First-principles data

Q: What does r2SCAN give for BiIrSb (space group P2$_{1}$/c, No. 14)?
A: The g(E$_{F}$) is 0.14 per eV per atom.

Q: What does r2SCAN+U+rVV10 give for RbNaNi2Cl8 (space group R-3)?
A: The energy above the convex hull is 177 meV per atom and the ρ is 2.73 g cm⁻³.

Q: What does r2SCAN give for NiPdAl (space group P4/nmm)?
A: The elastic stiffness C11 is 182 GPa, the elastic stiffness C12 is 179 GPa, the elastic stiffness C13 is 140 GPa, the elastic stiffness C33 is 240 GPa, the elastic stiffness C44 is 46.8 GPa and the elastic stiffness C66 is 127 GPa.

Q: What does r2SCAN give for WMo2Te4Se2 (space group P3m1)?
A: The r2SCAN band gap without spin-orbit coupling is 0.26 eV.